Simulation summary

| Formula | Symmetry | System | Method | Density of states within about 0.2 eV of the Fermi level [states/eV per atom] | Spin polarisation near the Fermi level [%] | Largest spin moment on one atom [μB] | Energy relative to the unstrained cell [meV/atom] | Uniaxial stress, positive in tension [GPa] |
|---|---|---|---|---|---|---|---|---|
| FeVN2Cl2 | P-6m2 | +2% uniaxial strain along [1-100] | rev-vdW-DF2 | 0.453 | 18.86 | 3.406 | 2.746 | 2.981 |